First-principles data

When a surface Hf atom (bonded to 6 O, and to Si of the adsorbate; 1.3 Å below the adsorbate-free surface's top heavy atom) beside reacted Si2H6 (split into SiH3 (on O) and SiH3 (on Hf)) on pristine (-111) facet of m-HfO2 (surface coverage 0.76 nm⁻²) is calculated with r²SCAN ΔSCF on r²SCAN+rVV10 geometries (remark: its lab check passed, but had no case like this; its calibration, in a metal, may not carry over; other products may be lower; less sure for a transition metal in a compound), the Hf 4f7/2 binding energy (referenced to the vacuum level of the adsorbate-free surface, calibrated to one measured line) is 21.31 eV.